[HSE06@PBE] Ga3Se2S, sheet, -1.5% biaxial strain in its plane: VBM depth below vacuum = 6.50 eV
[MS2] ordered SnS1.5Se0.5, sheet (remark: doubtful): VBM depth below vacuum = 6.42 eV
[DFT (PBEsol)] WS2 (tungsten sulfide), sheet, in-plane εxx = εyy = +1.5%: VBM depth below vacuum = 5.74 eV
[DFT (PBEsol)] GaS (gallium sulfide), sheet: VBM depth below vacuum = 6.31 eV
[r2SCAN meta-GGA] PtSe2 (platinum selenide), sheet, cell parameters taken from HfSe2: VBM depth below vacuum = 6.00 eV
[HSE06@PBE] In6 S1 Se4 Te1, sheet, +3.2% in-plane uniaxial strain perpendicular to the shortest lattice vector (remark: doubtful): VBM depth below vacuum = 6.18 eV
[r2SCAN meta-GGA] ZnGa2S4 (zinc gallium sulfide), sheet: VBM depth below vacuum = 5.50 eV
[DFT (PBEsol)] ordered Hg0.5Zn0.5Cl2, sheet: VBM depth below vacuum = 7.37 eV
[DFT-LDA] C5 Si3, sheet, in-plane εxx = εyy = -1.6% (remark: doubtful): VBM depth below vacuum = 5.03 eV
[r2SCAN meta-GGA] ScSbSeTe2, sheet (remark: doubtful): VBM depth below vacuum = 6.09 eV
[PBE0@PBE] In5GaSe6 (indium gallium selenide), sheet, in-plane εxx = εyy = +0.75%: VBM depth below vacuum = 6.64 eV
[DFT (PBEsol)] Ge1 P1, sheet, in-plane εxx = εyy = -1%: VBM depth below vacuum = 5.58 eV
[DFT (PBE)] ZrS2 (zirconium sulfide), sheet, cell parameters taken from TiS2: VBM depth below vacuum = 5.76 eV
[DFT-LDA] SnGeTe2, sheet: VBM depth below vacuum = 4.75 eV
[PBE0@PBE] CdCl2 (cadmium chloride), sheet: VBM depth below vacuum = 9.29 eV
[DFT (PBEsol)] SnGeSSe, sheet, +2% biaxial strain in its plane (remark: doubtful): VBM depth below vacuum = 4.97 eV